| Crystal | Space group | Case | Method | Result |
|---|---|---|---|---|
| Na11CuSi12O12N12 | P1 | - | r2SCAN+rVV10 | cohesive energy E_c 5.35 eV/atom |
| MoCrAl3Si | C2 | - | r²SCAN | cohesive energy E_c 4.32 eV/atom; electronic density of states at the Fermi level N(E_F) 0.421 per eV per atom |
| Sc2Zr3HgB8Bi | P3m1 | - | r²SCAN | cohesive energy E_c 6.02 eV/atom; electronic density of states at the Fermi level N(E_F) 0.205 per eV per atom |
| Be2GeSiAs4 | Pc | - | r2SCAN+rVV10 | cohesive energy E_c 3.88 eV/atom |
| Li12CuZn16Sb4S32 | P2 | no spin | r²SCAN | cohesive energy E_c 3.25 eV/atom; electronic density of states at the Fermi level N(E_F) 0.152 per eV per atom |
| Ca15Ge8SiO32 | P1 | - | r²SCAN | cohesive energy E_c 5.59 eV/atom |